At the SevenNet-l3i5 (machine-learned potential) level, a nitrogen dopant on an oxygen site (next to 2 Al and 2 Sc) in rhombohedral scandium aluminate in R32, rhombohedral (1 in every 24 substituted) shows an energy of substitution of 4.93 eV.

According to PBE+D3(BJ), an aluminum dopant on a niobium site in trigonal NbTaS3Se in P3m1, trigonal (1 in every 4 substituted) has an energy of substitution of 2.44 eV.